Compound & System & Method & Remark & Result \\
\hline
ferroelectric o-phase (Pca21) Hf0.5Zr0.5O2 (001) layer between two grounded Ti-terminated TiN (111) contacts & 8 cation planes thick, ordered alloy, rock-salt TiN strained to fit the film, abrupt single-domain model, polarization counted from cubic fluorite, with 1/6 O removed for each outermost cation at its top interface, at the top electrode & RPBE on r2SCAN+rVV10 geometries & the same calculation in r2SCAN+rVV10 missed its lab check; a band edge is near the Fermi level in r2SCAN+rVV10, so carriers may spill into the film; electrons in the film probably pin an interface's barrier; includes any change in the interface's bonding & Φn(P away from electrode) − Φn(P toward electrode) 0.52 eV \\
a shorted capacitor of polar (Pca21) Hf0.5Zr0.5O2 (001) on Ti-ended TiN(111) and under Ir(111) & 8 cation planes thick, ordered alloy, rock-salt TiN and fcc Ir strained to fit the film, abrupt single-domain model, polarization counted from cubic fluorite, at the top electrode & TASK on r2SCAN+rVV10 geometries & the same calculation in r2SCAN+rVV10 missed its lab check; the top electrode is strained by up to 6.9%; includes any change in the interface's bonding & Φn(P away from electrode) − Φn(P toward electrode) -0.95 eV \\
a shorted capacitor of polar (Pca21) Hf0.5Zr0.5O2 (001) between Ta-ended TaN(111) electrodes & 8 cation planes thick, ordered alloy, rock-salt TaN strained to fit the film, abrupt single-domain model, polarization counted from cubic fluorite, with 1/2 O removed for each outermost cation at its top interface, at the bottom electrode & spin-polarized r2SCAN+rVV10 on geometries relaxed without spin & the same calculation in r2SCAN+rVV10 missed its lab check; an electrode reconstructed; includes any change in the interface's bonding & Φn(P away from electrode) − Φn(P toward electrode) -0.90 eV \\
FE Hf0.5Zr0.5O2(001) (Pca2_1) between (001)-oriented tungsten plates with no voltage across them & MFM stack with abrupt interfaces, single-domain ordered-alloy FE of 8 cation layers, BCC tungsten strained to the FE lattice, P counted from nonpolar cubic fluorite & PBEsol on r2SCAN+rVV10 geometries & the same calculation in r2SCAN+rVV10 missed its lab check; the electrode is strained by up to 5.2%; includes any change in the interface's bonding & Φn(P away from electrode) − Φn(P toward electrode) -0.29 eV \\
Pca2_1 Hf0.5Zr0.5O2(001) ferroelectric capacitor with RuAl(110) top and bottom electrodes in short circuit & 10 cation layers, ordered cation arrangement, CsCl-type RuAl pseudomorphic to the film, single ferroelectric domain, abrupt junctions, P relative to centrosymmetric cubic fluorite & RPBE on r2SCAN+rVV10 geometries & the same calculation in r2SCAN+rVV10 missed its lab check; includes any change in the interface's bonding & Φn(P away from electrode) − Φn(P toward electrode) -0.06 eV \\
FE Hf0.5Zr0.5O2(111) (Pca2_1) between (111)-oriented platinum plates with no voltage across them & 6 cation planes thick, ordered alloy, fcc Pt strained to fit the film, abrupt single-domain model, polarization counted from cubic fluorite, with La in place of all the outermost cations and 1/2 O removed for each outermost cation at its top interface, at the bottom electrode & LDA on r2SCAN+rVV10 geometries & the same calculation in r2SCAN+rVV10 missed its lab check; an electrode reconstructed; includes any change in the interface's bonding & Φn(P away from electrode) − Φn(P toward electrode) 0.10 eV \\
shorted capacitor of wurtzite Al0.67Sc0.33N (0001) on Pt(111) and under Zr-ended ZrN(111) & 8 cation planes thick, ordered alloy with zigzag chains of the rarer cation, fcc Pt and rock-salt ZrN strained to fit the film, abrupt single-domain model, at the top electrode & RPBE on r2SCAN+rVV10 geometries & the same calculation in r2SCAN+rVV10 missed its lab check; includes any change in the interface's bonding & Φn(P away from electrode) − Φn(P toward electrode) 0.57 eV \\
MFM capacitor of tetragonal (P4mm) PbZr0.5Ti0.5O3 (001) with its VN(001) top and bottom electrodes shorted & 17 cation planes thick, ending in PbO, ordered alloy, rock-salt VN strained to fit the film, abrupt single-domain model & PBEsol on r2SCAN+rVV10 geometries & the same calculation in r2SCAN+rVV10 missed its lab check; carriers spilled into the film in r2SCAN+rVV10, so barriers and fields reflect a pinned band edge, not the interface; includes any change in the interface's bonding & Φn(P away from electrode) − Φn(P toward electrode) -0.56 eV \\
a shorted capacitor of polar (Pca21) ZrO2 (111) between V(111) electrodes & 6 cation planes thick, bcc V strained to fit the film, abrupt single-domain model, polarization counted from cubic fluorite & RPBE on r2SCAN+rVV10 geometries & the same calculation in r2SCAN+rVV10 missed its lab check; an electrode reconstructed; includes any change in the interface's bonding & Φn(P away from electrode) − Φn(P toward electrode) -0.14 eV \\
(001)-oriented polar orthorhombic ZrO2 (space group Pca2_1) between short-circuited (110)-oriented tungsten electrodes & 8 cation planes thick, bcc W strained to fit the film, abrupt single-domain model, polarization counted from cubic fluorite, with 1/2 N added for each outermost cation at its top interface, at the top electrode & TASK on r2SCAN+rVV10 geometries & the same calculation in r2SCAN+rVV10 missed its lab check; includes any change in the interface's bonding & Φn(P away from electrode) − Φn(P toward electrode) 0.06 eV \\
(111)-oriented polar orthorhombic HfO2 (space group Pca2_1) between short-circuited (0001)-oriented ruthenium electrodes & 10 cation layers thick, hcp Ru strained to match the film, abrupt interfaces, single domain, polarization relative to cubic fluorite & PBEsol with a finer k-mesh on r2SCAN+rVV10 geometries & the same calculation in r2SCAN+rVV10 missed its lab check; includes any change in the interface's bonding & Φn(P away from electrode) − Φn(P toward electrode) -0.24 eV \\
(001)-oriented polar orthorhombic Hf0.5Zr0.5O2 (space group Pca2_1) between short-circuited (110)-oriented molybdenum electrodes & 8 cation planes thick, ordered alloy, bcc Mo strained to fit the film, single domain, polarization counted from cubic fluorite, with Ge in place of all the outermost cations at its top interface, at the top electrode & RPBE on r2SCAN+rVV10 geometries & the same calculation in r2SCAN+rVV10 missed its lab check; an interface reacted; includes any change in the interface's bonding & Φn(P away from electrode) − Φn(P toward electrode) 1.53 eV \\
(001)-oriented polar orthorhombic Hf0.5Zr0.5O2 (space group Pca2_1) between short-circuited (110)-oriented nickel electrodes & monodomain ordered-alloy ferroelectric 8 cation layers thick, fcc Ni constrained to its in-plane lattice, abrupt interfaces, polarization with respect to Fm-3m fluorite & RPBE on r2SCAN+rVV10 geometries & the same calculation in r2SCAN+rVV10 missed its lab check; includes any change in the interface's bonding & Φn(P away from electrode) − Φn(P toward electrode) -0.90 eV \\
a shorted capacitor of polar (Pca21) ZrO2 (001) between LaO-ended LaNiO3(001) electrodes & 8 cation planes thick, cubic perovskite LaNiO3 strained to fit the film, abrupt single-domain model, polarization counted from cubic fluorite & r2SCAN+rVV10 & this method missed its lab check; the electrode is strained by up to 5.7%; an electrode reconstructed; includes any change in the interface's bonding & Φn(P away from electrode) − Φn(P toward electrode) 0.37 eV; effective electrode screening length (λ_eff) 0.033 angstrom \\
(111)-oriented polar orthorhombic Hf0.5Zr0.5O2 (space group Pca2_1) between short-circuited (0001)-oriented ruthenium electrodes & 6 cation planes thick, ordered alloy, hcp Ru strained to fit the film, abrupt single-domain model, polarization counted from cubic fluorite, with Al in place of the metal of the electrode's first plane at its top interface, at the top electrode & LDA on r2SCAN+rVV10 geometries & the same calculation in r2SCAN+rVV10 missed its lab check; includes any change in the interface's bonding & Φn(P away from electrode) − Φn(P toward electrode) -0.20 eV \\
wurtzite AlN(0001) film sandwiched between two Pt(111) electrodes under short-circuit boundary conditions & 8 cation planes thick, fcc Pt strained to fit the film, single domain, with 1/3 F added for each outermost cation at its top interface, at the bottom electrode & LDA on r2SCAN+rVV10 geometries & the same calculation in r2SCAN+rVV10 missed its lab check; an electrode reconstructed; an interface reacted; includes any change in the interface's bonding & Φn(P away from electrode) − Φn(P toward electrode) -0.04 eV \\
a shorted capacitor of tetragonal (P4mm) PbZr0.5Ti0.5O3 (001) between TiN(001) electrodes & 16 cation planes thick, ending in (Zr,Ti)O2 below and PbO above, ordered alloy, rock-salt TiN strained to fit the film, abrupt single-domain model, at the top electrode & LDA on r2SCAN+rVV10 geometries & the same calculation in r2SCAN+rVV10 missed its lab check; the electrode is strained by up to 5.5%; sensitive to spin; a band edge may be pinned at the Fermi level; carriers spilled into the film in r2SCAN+rVV10, so barriers and fields reflect a pinned band edge, not the interface; electrons in the film probably pin an interface's barrier; includes any change in the interface's bonding & Φn(P away from electrode) − Φn(P toward electrode) -0.16 eV \\
wurtzite Al0.67Sc0.33N(0001) film sandwiched between two Pt(111) electrodes under short-circuit boundary conditions & 8 cation planes thick, ordered alloy with zigzag chains of the rarer cation, fcc Pt strained to fit the film, abrupt single-domain model, with Ta in place of the metal of the electrode's first plane at its top interface, at the bottom electrode & LDA on r2SCAN+rVV10 geometries & the same calculation in r2SCAN+rVV10 missed its lab check; an electrode reconstructed; includes any change in the interface's bonding & Φn(P away from electrode) − Φn(P toward electrode) -0.36 eV \\
wurtzite Al0.67Sc0.33N(0001) film sandwiched between two W(110) electrodes under short-circuit boundary conditions & 8 cation planes thick, ordered alloy with zigzag chains of the rarer cation, bcc W strained to fit the film, abrupt single-domain model, with 2/3 N added for each outermost cation at its top interface, at the top electrode & RPBE on r2SCAN+rVV10 geometries & the same calculation in r2SCAN+rVV10 missed its lab check; an electrode reconstructed; includes any change in the interface's bonding & Φn(P away from electrode) − Φn(P toward electrode) -0.11 eV \\
a shorted capacitor of polar (Pca21) ZrO2 (111) between Ru(0001) electrodes & 6 cation planes thick, hcp Ru strained to fit the film, abrupt single-domain model, polarization counted from cubic fluorite, with 1/2 O removed and 1/2 F added for each outermost cation at its top interface, at the top electrode & PBEsol on r2SCAN+rVV10 geometries & the same calculation in r2SCAN+rVV10 missed its lab check; includes any change in the interface's bonding & Φn(P away from electrode) − Φn(P toward electrode) -0.29 eV \\
a shorted capacitor of tetragonal (P4mm) PbZr0.5Ti0.5O3 (001) between Ni-ended NiAl(001) electrodes & 16 cation planes thick, ending in (Zr,Ti)O2 below and PbO above, ordered alloy, CsCl-type NiAl strained to fit the film, abrupt single-domain model, at the bottom electrode & PBEsol on r2SCAN+rVV10 geometries & the same calculation in r2SCAN+rVV10 missed its lab check; carriers spilled into the film in r2SCAN+rVV10, so barriers and fields reflect a pinned band edge, not the interface; includes any change in the interface's bonding & Φn(P away from electrode) − Φn(P toward electrode) 1.35 eV \\
tetragonal (P4mm) PbZr0.5Ti0.5O3(001) sandwiched between short-circuited Al(001) electrodes & 16 cation planes thick, ending in (Zr,Ti)O2 below and PbO above, ordered alloy, fcc Al strained to fit the film, abrupt single-domain model, at the bottom electrode & LDA on r2SCAN+rVV10 geometries & the same calculation in r2SCAN+rVV10 missed its lab check; an electrode reconstructed; carriers spilled into the film in r2SCAN+rVV10, so barriers and fields reflect a pinned band edge, not the interface; includes any change in the interface's bonding & Φn(P away from electrode) − Φn(P toward electrode) -0.60 eV \\
a shorted capacitor of tetragonal (P4mm) PbTiO3 (001) between V(001) electrodes & 16 cation planes thick, ending in TiO2 below and PbO above, bcc V strained to fit the film, abrupt single-domain model, at the top electrode & r2SCAN+rVV10 & this method missed its lab check; the electrode is strained by up to 7.9%; carriers spilled into the film in r2SCAN+rVV10, so barriers and fields reflect a pinned band edge, not the interface; electrons in the film probably pin an interface's barrier; sensitive to the k-mesh; includes any change in the interface's bonding & Φn(P away from electrode) − Φn(P toward electrode) -0.06 eV \\
(001)-oriented polar orthorhombic HfO2 (space group Pca2_1) between short-circuited (110)-oriented molybdenum electrodes & 8 cation planes thick, bcc Mo strained to fit the film, abrupt single-domain model, polarization counted from cubic fluorite, with 1/2 O added for each outermost cation at its top interface, at the bottom electrode & RPBE on r2SCAN+rVV10 geometries & the same calculation in r2SCAN+rVV10 missed its lab check; includes any change in the interface's bonding & Φn(P away from electrode) − Φn(P toward electrode) -0.53 eV \\
shorted thin-film capacitor of wurtzite-structured Al0.67Sc0.33N(0001) with Ti-terminated TiN(111) as top and bottom electrodes & 8 cation planes thick, ordered alloy with zigzag chains of the rarer cation, rock-salt TiN strained to fit the film, single domain, with Y in place of all the outermost cations at its top interface, at the bottom electrode & PBEsol on r2SCAN+rVV10 geometries & the same calculation in r2SCAN+rVV10 missed its lab check; the electrode is strained by up to 5.6%; an interface reacted; carriers spilled into the film in r2SCAN+rVV10, so barriers and fields reflect a pinned band edge, not the interface; includes any change in the interface's bonding & Φn(P away from electrode) − Φn(P toward electrode) -1.07 eV \\
FE Hf0.5Zr0.5O2(111) (Pca2_1) between (111)-oriented rhodium plates with no voltage across them & 6 cation planes thick, ordered alloy, fcc Rh strained to fit the film, abrupt single-domain model, polarization counted from cubic fluorite, with 1 O removed for each outermost cation at its top interface, at the bottom electrode & r2SCAN+rVV10 & this method missed its lab check; includes any change in the interface's bonding & Φn(P away from electrode) − Φn(P toward electrode) -0.21 eV; effective electrode screening length (λ_eff) -0.030 angstrom \\
(001)-oriented polar orthorhombic ZrO2 (space group Pca2_1) between short-circuited (111)-oriented platinum electrodes & tFE = 8 cation layers, Pt (fcc) strained to the FE, abrupt interfaces, single domain, P referenced to Fm-3m fluorite & r2SCAN+rVV10 & this method missed its lab check; the electrode is strained by up to 5.3%; an electrode reconstructed; includes any change in the interface's bonding & Φn(P away from electrode) − Φn(P toward electrode) -0.41 eV; effective electrode screening length (λ_eff) -0.030 angstrom \\
a shorted capacitor of polar (Pca21) Hf0.5Zr0.5O2 (001) between VN(110) electrodes & 8 cation planes thick, ordered alloy, rock-salt VN strained to fit the film, single domain, polarization counted from cubic fluorite & r2SCAN+rVV10 & this method missed its lab check; the electrode is strained by up to 6.4%; an electrode reconstructed; an interface reacted; includes any change in the interface's bonding & Φn(P away from electrode) − Φn(P toward electrode) 0.15 eV; effective electrode screening length (λ_eff) 0.013 angstrom \\
ferroelectric o-phase (Pca21) ZrO2 (001) layer between two grounded Ti-terminated TiN (111) contacts & 8 cation planes thick, rock-salt TiN strained to fit the film, abrupt single-domain model, polarization counted from cubic fluorite, with 1/2 N added for each outermost cation at its top interface, at the top electrode & LDA on r2SCAN+rVV10 geometries & the same calculation in r2SCAN+rVV10 missed its lab check; a band edge is near the Fermi level in r2SCAN+rVV10, so carriers may spill into the film; electrons in the film probably pin an interface's barrier; includes any change in the interface's bonding & Φn(P away from electrode) − Φn(P toward electrode) 0.38 eV \\
(001)-oriented polar orthorhombic Hf0.5Zr0.5O2 (space group Pca2_1) between short-circuited (111)-oriented aluminum electrodes & monodomain ordered-alloy ferroelectric 8 cation layers thick, fcc Al constrained to its in-plane lattice, abrupt interfaces, polarization with respect to Fm-3m fluorite & PBEsol with a finer k-mesh on r2SCAN+rVV10 geometries & the same calculation in r2SCAN+rVV10 missed its lab check; the electrode is strained by up to 6.9%; includes any change in the interface's bonding & Φn(P away from electrode) − Φn(P toward electrode) -0.17 eV \\
wurtzite Al0.67Sc0.33N(0001) film sandwiched between two Mo(110) electrodes under short-circuit boundary conditions & 8 cation planes thick, ordered alloy with zigzag chains of the rarer cation, bcc Mo strained to fit the film, abrupt single-domain model, with 1/3 N added for each outermost cation at its top interface, at the bottom electrode & RPBE on r2SCAN+rVV10 geometries & the same calculation in r2SCAN+rVV10 missed its lab check; an electrode reconstructed; includes any change in the interface's bonding & Φn(P away from electrode) − Φn(P toward electrode) -0.36 eV \\
Pca2_1 ZrO2(001) ferroelectric capacitor with IrAl(110) top and bottom electrodes in short circuit & sharp-interface monodomain model, 8 cation planes, IrAl (CsCl prototype) strained to the film's in-plane cell, cubic fluorite reference for P & PBEsol on r2SCAN+rVV10 geometries & the same calculation in r2SCAN+rVV10 missed its lab check; includes any change in the interface's bonding & Φn(P away from electrode) − Φn(P toward electrode) -0.39 eV \\